gas-phase formation of W(NH2)3Cl3 and HCl from W(NH2)2Cl4 and NH3 by protonolysis by transition-state theory with Eckart tunneling on PBE0-D3(BJ)//ωB97X-D3(BJ) (remark: the same calculation in ωB97M-V missed its lab check on rates) -> log10 k_HPL at 100 °C (k in cm³/molecule/s) -16.6, log10 k_HPL at 200 °C (k in cm³/molecule/s) -16.0, log10 k_HPL at 300 °C (k in cm³/molecule/s) -15.6, log10 k_HPL at 400 °C (k in cm³/molecule/s) -15.2
bare (111)-oriented Al, band of the symmetric Ru-C stretch of CH bonded to two C and Ru (one mode per cell) at the reacting site after the step RuCp2 → Ru(C5H5)* + C5H5*, 1.1 nm² cell by r2SCAN+rVV10 (remark: not checked against measurements; the product may have lower forms) -> IR intensity per cell with the field normal to the surface 0.0 km/mol
monoclinic zirconium(IV) oxide, silicon-on-zirconium substitution complexed with a gallium-on-zirconium substitution, charge -1, atom: Si with 4 O at 1.65 to 1.68 Å, part of the defect by DFT (r2SCAN) -> ground-state Bader charge of Si 3.19 e
single-layer MoS2 with an amorphous Al2O3 overlayer, Al atom (bonded to 3 O at 1.71 to 1.86 Å and 1 S at 2.23 Å; bonded to the added S; 2.1 Å into the amorphous Al2O3 from the interface) at S on O's site (charge 0; 1.0 Å into the amorphous Al2O3 from the interface) in a stack by PBEsol ΔSCF on HSE06+D3(BJ) geometries (remark: atoms' shifts narrowly missed their lab check; one small model of the interface; the frozen core made Al's shifts 12% off in test molecules) -> Al 2p chemical shift relative to the same atom in the absence of the defect -0.25 eV, initial-state part of the defect-induced Al 2p BE shift (same atom, with vs. without the defect) 0.05 eV, core-hole screening contribution to the Al 2p shift with respect to the same atom in the absence of the defect -0.30 eV
additional He atom in a-WN, mean over cells, without zero-point energy by RPBE on rescaled r2SCAN geometries (remark: not checked against measurements; a learned potential made the glass) -> lowest solution energy per atom vs. He gas 0.96 eV
ruthenium monosilicide [Pm-3m], Sn dissolved, rich limits set by the pure elements or spontaneous vacancies, ignoring other compounds by PBEsol on r2SCAN geometries (remark: not checked against measurements) -> activation energy for interstitial diffusion at equilibrium under Ru-rich conditions, referenced to the most stable site 9.83 eV, activation energy for interstitial diffusion at equilibrium under Si-rich conditions, referenced to the most stable site 8.91 eV
N vacancy with added F near the interface of Si3N4 on the polar faces of GaN, 1.5 Å into the amorphous Si3N4 from interface 1, the Ga face, (0001), of GaN against Si3N4 by DFT (r2SCAN) (remark: one site in one model; the glass itself may hold the carrier; the defect moves or rebonds away from this site; the same calculation in HSE06 missed its lab check) -> +2/0 trap level above the GaN valence band edge 0.96 eV
bare (0001)-oriented Ru, band of the C-C stretch of CH bonded to two C, Pt and Ru (mixed with the bend of CH bonded to two C, Pt and Ru; the lower in wavenumber of 2 such; 2 modes per cell) at the reacting site after the step Pt(MeCp)Me3 → C9H15Pt* + H* (Pt(MeCp)Me3 dissociates at a C-H bond of the ring's methyl), 1.0 nm² cell by rev-vdW-DF2 (remark: such values missed their lab check in r2SCAN+rVV10; the product may have lower forms) -> intensity-weighted band centre (harmonic) 931 cm^-1
hafnium zirconate [Pc], silver-on-hafnium substitution, polar orthorhombic phase, Hf and Zr in alternate (001) planes, charge -2, spin 1/2, about C1 symmetry, nucleus: Zr with 7 O at 2.05 to 2.24 Å, 3.44 Å from the atom with the most spin by hybrid DFT (HSE06) (remark: hardly checked against measurements for such a metal; the isotropic part is numerically unsure by about 3 MHz; the isotropic part lacks core polarization) -> isotropic ⁹¹Zr HFCC 2.64 MHz
Si dangling bond with two Si and one O back-bonds near the SiO2/Si(001) interface (model 3), 0.7 Å into the Si from interface 2, total charge -1, reaction: Si-H → bare Si + H in a nearby bond by HISS (remark: one path at one site in one model; more than one step, with one saddle converged; the same calculation in HSE06 missed its lab check) -> energy of the transition state relative to the neutral passivated site alone and an electron at the conduction edge of Si 3.48 eV
clean NiSi(010) (Pnma setting, b the shortest axis), Cl atom (in Cl3Nb; bonded to Nb, and to Ni of the surface) of reacted NbCl5 (split into Cl3Nb (on Ni and Si), Cl (on Si) and Cl (on Ni and Si)), coverage 0.89 per nm² by r2SCAN ΔSCF on r2SCAN+rVV10 geometries (remark: not checked against measurements; the thin slab distorts; the surface is metastable, as it has a lower form; other products may be lower) -> ΔEB(Cl 2p3/2) + Φ(adsorbate-free surface), relative to the average over 5 Cl bonded to Nb in gaseous NbCl5 -2.87 eV, initial-state part of the Cl 2p3/2 shift (relative to Cl bonded to Nb in gaseous NbCl5, a mean over 5 such atoms, after adding the adsorbate-free surface's work function) -0.64 eV, final-state (screening) part of the Cl 2p3/2 shift (relative to Cl bonded to Nb in gaseous NbCl5, a mean over 5 such atoms, after adding the adsorbate-free surface's work function) -2.23 eV
the aqueous cleavage of the Si-O bond of SiH(OSiH3)2-OSiH3 (a cluster model of hydrogen silsesquioxane) by HF2⁻, 3 further explicit waters, etchant at 1 mol/L, associative path by ωB97M-V/SMD//B3LYP-D4 (remark: this method missed its lab check) -> relative electronic energy of the product complex (separated reactants set to zero) -69.3 kJ mol⁻¹
F on O's site in amorphous InGaZnO4 of low density (4.75 g/cm³), at an O site originally bonded to Ga at 1.80 Å, Zn at 1.91 Å, Zn at 2.10 Å by HSE06 (relaxed in HSE06) (remark: a learned potential made the glass; not checked against measurements; one site in one model) -> Fermi level, counted upwards from the conduction band minimum, at which the ion takes two electrons and parts into a neutral O vacancy and a distant ion (charge +1) 0.08 eV
titanium disilicide [Fddd], unsupported (010) film with a thickness of 1.24 nm, made, with a the shortest axis and c the longest, 18 atomic layers, both faces Si-terminated and cut 0.72 Å above the next Ti layer, with 4.9 Cl atoms/nm² adsorbed in an ordered layer on the top face by RPBE on rescaled r2SCAN geometries (remark: this method missed its lab check on elements' work functions) -> WF (avg. of top and bottom faces) 4.65 eV
a-InGaZnO (In:Ga:Zn = 2:3:1), O atom (bonded to 1 In, 1 Ga and 2 Zn; 3.26 Å from the defect) at an O vacancy (charge 0; the missing O was bonded to 1 In, 1 Ga and 1 Zn; nearest metals In at 1.8 Å, Ga at 2.0 Å, Zn at 2.2 Å, In at 3.3 Å and In at 3.5 Å) by LAK on r2SCAN geometries (remark: such values missed their lab check; a learned potential made the glass; includes a lasting rearrangement of the glass) -> ¹⁷O quadrupole coupling constant (C_Q) -2.71 MHz
amorphous Ga2O3 (a-Ga2O3), O atom (bonded to 3 Ga at 1.82 to 2.16 Å), defect-free, quenched sample 5 by r2SCAN with semicore states (remark: such values missed their lab check; a learned potential made the glass) -> ¹⁷O quadrupole coupling constant (C_Q) -4.93 MHz
4H-SiC [P63mc], P on C's site next to vanadium (V, which isn't a vacancy) on Si's site, 4H polytype, charge +1, spin 1/2, on the quasi-cubic site of C and the quasi-cubic site of Si, about Cs symmetry, nucleus: C with 4 Si at 1.86 to 1.89 Å, 4.03 Å from the atom with the most spin, mean of 2 alike by r2SCAN on HSE06 geometries -> site spin magnetisation (Voronoi-cell integration) 0.009 electrons
a-In-Ga-O (cation ratio In:Ga = 1:5), O atom (of a hydroxyl; neighbours Ga at 1.84 Å (which has 4 O), Ga at 1.89 Å (5 O); H at 1.027 Å; 1.03 Å from the defect) at interstitial H (charge +1; as a hydroxyl; nearest metals Ga at 2.3 Å, Ga at 2.5 Å, In at 2.8 Å, Ga at 2.8 Å and In at 3.3 Å) by r2SCAN with a full core hole (remark: such values missed their lab check; a learned potential made the glass; includes a lasting rearrangement of the glass) -> defect-induced shift of the same atom's O K-edge onset 0.69 eV, O K-edge XAS centroid shift vs. the same atom in the defect-free structure 1.33 eV
B1 magnesium monoxide, gallium-on-magnesium substitution, net spin 0 μB at charge +1 and 1 μB at charge 0 by DD-r2SCAN (remark: one charge is never the lowest (negative U); such values missed their lab check) -> vertical optical transition energy for electron ionization at q = 0 3.34 eV, classical (Franck-Condon) emission energy for radiative hole capture at charge 0 5.28 eV
H/3C-SiC(001)-2×1, neutral N atom on Si's site, 1.52 nm² cell by r2SCAN+rVV10 (remark: this method missed its lab check; includes a rearrangement of the surface; the dopant has lost some of that site's bonds) -> layer-9-to-top-layer segregation energy, negative values favour segregation -3.13 eV, energy change on moving the atom from the ninth to the third layer, between dimer rows 0.18 eV, segregation energy from the ninth to the third atomic layer (under a dimer row), negative if favourable -0.79 eV
Ta cluster with 5 atoms on Pt(111), lowest form found, unreacted with the surface by RPBE (remark: the same calculation in r2SCAN+rVV10 missed its lab check; rests on an intact structure that is metastable against reacting with the surface) -> cluster binding energy per atom vs. separated adatoms on the surface (positive = bound) -0.50 eV, detachment energy of one atom to an isolated adatom -0.44 eV, energy per metal atom referenced to the bulk phase of the metal 0.52 eV, binding energy per atom relative to free atoms (positive = bound) 6.96 eV, binding energy relative to separate adsorbed clusters of 3 and 2 atoms (positive if bound) 0.14 eV
a free-standing (101) film of 6 cation layers cut from polar orthorhombic (Pmn21) HfO2, indexed on a 3.4 × 5.1 × 3.8 Å cell, with 2 H2O taken up on each face per 26 Å² cell, faces named by its polarization as cut by LDA on r2SCAN+rVV10 geometries (remark: not checked against measurements; the film left that phase as it relaxed, and what it became depends on the search) -> slab energy in excess of the bulk crystal and free H2O at 0 K, divided by the total area of both surfaces -0.686 J/m², formation energy relative to monoclinic P21/c bulk and gas-phase H2O at 0 K -85.5 meV per cation
hydroxylated hexagonal La2O3(0001), with 10.0 OH per nm², C atom (in C7H12HfNO; bonded to H, 2 C and Hf; one of 5 alike) of the adsorbed product of the step O-Hf(C5H5)(NMe2)2* + H2O → O-Hf(C5H5)(NMe2)(OH)* + HNMe2 (earlier: HfCp(NMe2)3 binds at O-H and loses NMe2 as HNMe2), coverage 0.83 per nm² by r2SCAN+rVV10 (remark: one of several forms of this termination; the surface is metastable, as it has a lower form; the product may have lower forms) -> length of the C–H bond 1.08 Å, bonded C–C distance 1.41 Å, length of the C–Hf bond 2.61 Å, z − z(top heavy atom of the adsorbate-free surface) 2.7 Å
single Zn atom adsorbed at the B step edge (triangular microfacet) of Pd(111) by transition-state theory on r2SCAN+rVV10 with PBEsol's prefactor (remark: this method missed its lab check on barriers; the slab's magnetism may be an artefact) -> terrace diffusion hop rate per path at 25 °C 1.1e+10 s⁻¹, terrace diffusion hop rate per path at 100 °C 3.3e+10 s⁻¹